Calculations on the oxidation of the Si–Ge bond in the SiGe cluster model SiH2(GeH3)-GeH3 by HO2⁻ in water (alternative path (not the lowest found) via multi-step oxidation, 2 extra explicit waters, 1 M etchant) with ωB97M-V/C-PCM//B3LYP-D4 (remark: this method missed its lab check; rough, as a constrained structure stands in for a saddle; ωB97M-V's barriers for Ge and SiGe are far above those from measured etch rates) yield a Gibbs free energy of activation ΔG‡ at 25 °C for the greatest climb from the reactants or any previously reached minimum of 52.6 kJ mol⁻¹.
With ωB97M-V/C-PCM//B3LYP-D4, we obtain for the aqueous cleavage of the Si-Si bond of SiF2-Si on an edge of a ten-atom cage cut from silicon and capped with H, as on a (100) face (a cluster model of silicon) by acid hydrolysis with H3O⁺ (3 further explicit waters, etchant at 1 mol/L, an alternative to the lowest path found, associative path) (remark: this method missed its lab check; rough, as a constrained structure stands in for a saddle; probably too high, as the hydronium must stay beside the bond) a Gibbs free energy of activation ΔG‡ at 25 °C for the greatest climb from the reactants or any previously reached minimum of 166.6 kJ mol⁻¹.
Calculations on the breaking of the Si-Ge bond in a cluster model of SiGe, Si(OH)2F-GeH3, on reaction with HF in the aqueous phase (3 additional explicit H₂O, etchant at 1 mol L⁻¹, associative reaction path) with ωB97M-V/C-PCM//B3LYP-D4 (remark: this method missed its lab check; ωB97M-V's barriers for Ge and SiGe are far above those from measured etch rates) yield a Gibbs free energy of activation ΔG‡ at 25 °C for the greatest climb from the reactants or any previously reached minimum of 67.3 kJ mol⁻¹ and a log10(k_Eyring/s⁻¹) per bond at 25 °C with 1 mol/L etchant of 1.0.
With PBE0-D3(BJ)/SMD//B3LYP-D4, we obtain for the Si(OSiH3)(SiH3)2-H cluster (model of silicon's native oxide) with its Si-H bond oxidized by H2O2 and NH3 in aqueous solution (extra explicit H2O: 3, etchant: 1 M and preassociated, oxidation: multistep) (remark: this method missed its lab check) a Gibbs free energy of activation ΔG‡ at 25 °C for the greatest climb from the reactants or any previously reached minimum of 65.8 kJ mol⁻¹ and a log10 k (Eyring, per bond, k in s⁻¹, 25 °C, 1 M preassociated etchant) of 1.3.
Calculations on the aqueous cleavage of the Si-P bond of SiF3-PH2 (a cluster model of phosphorus-doped silicon) by F⁻ (3 additional explicit H₂O, etchant at 1 mol L⁻¹, associative reaction path) with LC-ωPBE-D3(BJ)/SMD//B3LYP-D4 (remark: this method missed its lab check) yield a Gibbs free energy of activation ΔG‡ at 25 °C for the greatest climb from the reactants or any previously reached minimum of 52.1 kJ mol⁻¹ and a log10(k_Eyring/s⁻¹) per bond at 25 °C with 1 mol/L etchant of 3.7.
With PBE0-D3(BJ)/SMD//B3LYP-D4, we obtain for the Ge–H bond of GeH2(GeH3)–H, a germanium cluster model, cleaved by OH⁻ with N(CH3)4⁺ in water (extra explicit H2O: 3, etchant: 1 mol/L, preassociated, pathway: direct, no adduct) (remark: this method missed its lab check; rough, as its top isn't a saddle; ωB97M-V's barriers for Ge and SiGe are far above those from measured etch rates) a Gibbs free energy of activation ΔG‡ at 25 °C for the greatest climb from the reactants or any previously reached minimum of 113.5 kJ mol⁻¹ and a log10 k (Eyring, per bond, k in s⁻¹, 25 °C, 1 M preassociated etchant) of -7.1.
Calculations on the aqueous cleavage of the Si-O bond of Si(OH)-O at a bridgehead of the cage Si(OSiH2O)3SiH (a cluster model of SiO2) by water (helped by H3PO4) (3 further explicit waters, etchant at 1 mol/L, an alternative to the lowest path found, associative path) with PBE0-D3(BJ)/SMD//B3LYP-D4 (remark: this method missed its lab check) yield a Gibbs free energy of activation ΔG‡ at 25 °C for the greatest climb from the reactants or any previously reached minimum of 86.0 kJ mol⁻¹.
Calculations on the aqueous cleavage of the B-O bond of BF2-OSi(OH)3 (a cluster model of borosilicate glass) by OH⁻ with N(CH3)4⁺ (3 further explicit waters, etchant at 1 mol/L, its parts already together, associative path) with r²SCAN-D4/SMD//B3LYP-D4 (remark: this method missed its lab check) yield a Gibbs free energy of activation ΔG‡ at 25 °C for the greatest climb from the reactants or any previously reached minimum of 85.6 kJ mol⁻¹ and a log10 k (Eyring, per bond, k in s⁻¹, 25 °C, 1 M preassociated etchant) of -2.2.
With DLPNO-CCSD(T)/CBS//B3LYP-D4 plus ωB97M-V/SMD solvation, we obtain for Si–O bond cleavage in Si(OH)2F-OSi(OH)3 (a cluster model of SiO2) by F⁻ in aqueous solution (2 additional explicit H₂O, etchant at 1 mol L⁻¹, associative reaction path) (remark: this method missed its lab check) a Gibbs free energy of activation ΔG‡ at 25 °C for the greatest climb from the reactants or any previously reached minimum of 61.6 kJ mol⁻¹ and a log10(k_Eyring/s⁻¹) per bond at 25 °C with 1 mol/L etchant of 2.0.
Calculations on the aqueous cleavage of the Si-Si bond of Si(OSiH3)(SiH3)2-SiH3 (a cluster model of silicon under its native oxide) by OH⁻ (3 further explicit waters, etchant at 1 mol/L, associative path) with PBE0-D3(BJ)/SMD//B3LYP-D4 (remark: this method missed its lab check) yield a Gibbs free energy of activation ΔG‡ at 25 °C for the greatest climb from the reactants or any previously reached minimum of 36.2 kJ mol⁻¹ and a log10(k_Eyring/s⁻¹) per bond at 25 °C with 1 mol/L etchant of 6.4.
Calculations on the Si(OH)3-Si(OH)3 + HF reaction in water (Si–Si cleavage, cluster model of Si) (3 additional explicit H₂O, etchant at 1 mol L⁻¹, associative reaction path) with ωB97M-V/C-PCM//B3LYP-D4 (remark: this method missed its lab check) yield a Gibbs free energy of activation ΔG‡ at 25 °C for the greatest climb from the reactants or any previously reached minimum of 83.9 kJ mol⁻¹ and a log10(k_Eyring/s⁻¹) per bond at 25 °C with 1 mol/L etchant of -1.9.
With ωB97M-V/SMD//B3LYP-D4, we obtain for aqueous H2O2/HF oxidation of the edge SiHF-Si bond on an H-terminated Si10 cage representing Si(100) (alternative pathway (not the lowest found), one-step oxidation, +3 explicit H2O, 1 M etchant preassociated) (remark: this method missed its lab check) a Gibbs free energy of activation ΔG‡ at 25 °C for the greatest climb from the reactants or any previously reached minimum of 91.1 kJ mol⁻¹.
Calculations on Si–N bond cleavage in water of the SiRN model cluster Si(SiH3)2(NH2)–NHSiH3 by HF2⁻ (3 additional explicit waters, etchant concentration 1 mol/L, associative mechanism, alternative to the lowest-energy path located) with PBE0-D3(BJ)/SMD//B3LYP-D4 (remark: this method missed its lab check; ωB97M-V's Si-N barriers are far below those from measured etch rates) yield a Gibbs free energy of activation ΔG‡ at 25 °C for the greatest climb from the reactants or any previously reached minimum of 58.3 kJ mol⁻¹.
With ωB97M-V/C-PCM//B3LYP-D4, we obtain for the aqueous reaction Sn(OH)3-OSi(OH)3 + F⁻ (Sn–O cleavage, Sn silicate cluster model) (3 added explicit waters, c(etchant) = 1 mol/L, via initial addition of the new group to the metal) (remark: this method missed its lab check; the metal has fewer neighbors than in many solids, so may react far more easily than its film; the metal may hold too few waters; ωB97M-V's barriers on metals are below measured ones; forms with a further bridge, which can be much lower, were left out) a Gibbs free energy of activation ΔG‡ at 25 °C for the greatest climb from the reactants or any previously reached minimum of 41.4 kJ mol⁻¹ and a log10(k_Eyring/s⁻¹) per bond at 25 °C with 1 mol/L etchant of 5.5.
Calculations on the cleavage of the Si–O bond by aqueous H2PO4⁻ in the Si(OSiH3)3-OSiH3 cluster model of SiO2 (3 additional explicit H₂O, etchant at 1 mol L⁻¹, associative reaction path) with ωB97M-V/C-PCM//B3LYP-D4 (remark: this method missed its lab check) yield a Gibbs free energy of activation ΔG‡ at 25 °C for the greatest climb from the reactants or any previously reached minimum of 63.0 kJ mol⁻¹ and a log10(k_Eyring/s⁻¹) per bond at 25 °C with 1 mol/L etchant of 1.8.
With ωB97M-V/C-PCM//B3LYP-D4, we obtain for the aqueous cleavage of the Si-O bond of Si(OSiH3)F2-OSiH3 (a cluster model of SiO2) by water (4 further explicit waters, in pure water, an alternative to the lowest path found, associative path) (remark: this method missed its lab check) a Gibbs free energy of activation ΔG‡ at 25 °C for the greatest climb from the reactants or any previously reached minimum of 68.0 kJ mol⁻¹.